First-principles data

We ran GGA-PBEsol on orthorhombic SnAgAu4 [#65] and found that its density of states within about 0.2 eV of the Fermi level is 0.296 states/eV per atom.

We ran PBE0-1/3 on monoclinic CdLi4N2 [#12] (+2.4% biaxial strain in the (0001) plane, other dimensions held) (remark: doubtful) and found that its extinction coefficient at 589 nm is 0.000.

When Mg4TeSeS10 [P-1] (at 2 GPa) is calculated with SCAN, the density of states within about 0.4 eV of the Fermi level is 0.205 states/eV per atom.

We ran GGA-PBEsol on monoclinic Pt5Fe [#12] and found that its net moment is 0.75 μB/atom.

When triclinic C20H8F2Mn2O8S2 [#2] is calculated with HSE, the computed smallest direct gap is 3.254 eV.

We ran HSE on MgMn3SeSTe2 [Cm] and found that its volume is 28.4 Å³/atom.

We ran MACE-MPA-0+D3(BJ) (machine-learned potential) on Pb3O4 [Pbam] (-0.5% biaxial strain in the (001) plane) and found that its energy relative to the unstrained cell is 0.235 meV/atom and its mean in-plane stress, positive in tension is -0.447 GPa.

When monoclinic W2SeTe3 [#6] (+0.75% biaxial strain in the (001) plane) is calculated with r²SCAN+D3(BJ), the volume is 25.5 Å³/atom.